Calculated properties

crystal & space group & method & result \\
\hline
CaNi12B6 & R-3m & r²SCAN & imaginary dielectric function ε_2 (interband only) at 0.5 eV 81; imaginary dielectric function ε_2 (interband only) at 0.75 eV 51; imaginary dielectric function ε_2 (interband only) at 1 eV 46; imaginary dielectric function ε_2 (interband only) at 1.25 eV 27; imaginary dielectric function ε_2 (interband only) at 1.5 eV 25; imaginary dielectric function ε_2 (interband only) at 2 eV 18 \\
MnRh4CuIn2 & P4/mmm & r²SCAN & plasma frequency ω_p 4.12 eV; RMS Fermi velocity 4.05 ×10⁵ m/s; ρλ 12.9 ×10⁻¹⁶ Ω m²; ω_p,min 3.96 eV; largest principal plasma frequency 4.19 eV; ρ_0λ along the best axis 12.5 ×10⁻¹⁶ Ω m² \\
ordered YAu2In0.5Ga1.5 & P-4m2 & r²SCAN & absorption cross section per unit volume of a small sphere in water from 400 to 700 nm 20 μm²/μm³; absorption cross section per unit volume of a small sphere in water from 700 to 1350 nm 5.9 μm²/μm³ \\
La2IrZn3Ga4 & P-4m2 & r²SCAN & stiffness coefficient c11 138 GPa; stiffness coefficient c12 46.8 GPa; stiffness coefficient c13 79.1 GPa; stiffness coefficient c33 129 GPa; stiffness coefficient c44 46.6 GPa; stiffness coefficient c66 38.4 GPa \\